DFT results

1. W2MoS5Se, ultrathin sheet, ε = +1% along the shortest lattice translation, zero transverse strain: HSE06@PBE theoretical direct band gap 2.218 eV
2. Ba2OCl2 in Cmmm: mBJ theoretical direct band gap 4.212 eV